Sr2BiTaO6 (Pmm2) by DFT (PBEsol) (remark: doubtful: it includes the strain energy of another functional's geometry) => E_form -2.44 eV atom⁻¹